Calculated properties

Fe2Pt2Ni3 in I4/mmm
functional: DFT-r2SCAN
net magnetization: 1.24 μB/atom

CrMnRh6 in P4/mmm
functional: vdW-DF2
net magnetization: 0.44 μB/atom

CeCu2In in Fm-3m, (110) surface, 7.0 Å film
functional: DFT-r2SCAN
net magnetization: 0.16 μB/atom

UPS in P4/nmm, (100) surface, 9.3 Å film
functional: PBEsol+D4
net magnetization: 0.73 μB/atom

Nb5Cr4Fe in P4/mmm, (101) surface, 12.0 Å film
functional: DFT-HSE06
net magnetization: 0.70 μB/atom

iron germanide Fe3Ge in Pm-3m
functional: DFT-PBEsol
net magnetization: 1.57 μB/atom
measured: saturation moment per atom = 1.65 μB (cubic)

CoNiCu2 intermetallic in R-3m
functional: r2SCAN+SOC
net magnetization: 0.51 μB/atom

BaMnAs2O8 in C2/m, (100) surface, 8.1 Å film
functional: DFT-r2SCAN
remark: not the ground state
net magnetization: 0.08 μB/atom

VPd6Au2 in C2/m
functional: DFT-HSE06
net magnetization: 0.22 μB/atom

MgMnAu2 intermetallic, (110) thin film, t ≈ 9 Å, outermost Mg atoms replaced with Cd
functional: DFT-r2SCAN
net magnetization: 1.13 μB/atom

CrSb3Se8 in R-3m
functional: rev-vdW-DF2
net magnetization: 0.16 μB/atom

lanthanum scandium titanium oxide LaScTi2O6 in R3
functional: DFT-r2SCAN
net magnetization: 0.20 μB/atom

Fe2AgAl3 intermetallic in P4/mmm, (110) face, 8.1 Å thick
functional: DFT-PBEsol
net magnetization: 0.42 μB/atom

(001)-oriented Cs2IrOCl5 surface in Cmcm, 17.3 Å thick
functional: DFT-HSE06
net magnetization: 0.22 μB/atom

manganese platinum selenide MnPtSe4 in P2/m
functional: r2SCAN+rVV10+SOC
net magnetization: 0.51 μB/atom

FePt4Ni3 intermetallic in I4/mmm, (100) face, 5.7 Å thick
functional: DFT-PBEsol
net magnetization: 0.80 μB/atom